Simulation summary

| formula | symmetry | system | method | substitution energy [eV] |
|---|---|---|---|---|
| Sr2SnO4 | P42/ncm | Bi substituting for Sn, 1 in 4 | r²SCAN | 3.40 |
| niobium gallium carbide | R-3m, no. 166 | gallium-site lead (PbGa), on 1 of 7 sublattice sites | vdW-DF3-opt2 | 1.06 |